Calculated properties

Mg2Hg3S4Se (space group Imm2) by PBEsol -> direction-averaged hole mass mh (harmonic mean) 0.226 m_0
orthorhombic Ba₃ZrTi₂O₉ (space group Amm2), +0.5% biaxial strain in the (001) plane by LAK (remark: doubtful) -> direction-averaged hole mass mh (harmonic mean) 1.445 m_0
rhombohedral In₃Al₂P₂Sb₃ (space group R3m), -1.2% uniaxial strain along [1-100] by PBEsol -> volume per atom 28.5 Å^3/atom
RbLa2TlSe4 (space group P-6m2) by rSCAN -> calculated energy band gap 2.34 eV
Pb2CdBeSe4 (space group P3m1) by r2SCAN+rVV10 -> calculated minimum direct band gap 1.196 eV
tetragonal RuPt₆Ni (space group P4/mmm), on the lattice of RuIr6Ni by PBEsol -> θD from elastic constants 353.8 K
MoRh8 (space group I4/mmm), -3% biaxial strain in the (001) plane, other dimensions held by r²SCAN -> density of electronic states g(E) within roughly 0.2 eV on either side of the Fermi level 0.887 states/eV per atom, ΔE vs. the undeformed cell 56.60 meV/atom, average in-plane normal stress (+ tensile, − compressive) -23.01 GPa
monoclinic OsHBr₂Cl₄ (space group C2/m) by Hartree-Fock -> maximum spin magnetic moment on a single atom 2.931 Bohr magnetons